First-principles data

Compound & Space group & Method & Average net Bader charge per V atom [e] & Average net Bader charge per Cu atom [e] & Average net Bader charge per N atom [e] \\
\hline
Cu$_2$V$_3$N & P4$_1$32 & r²SCAN & 1.04 & -0.68 & -1.74 \\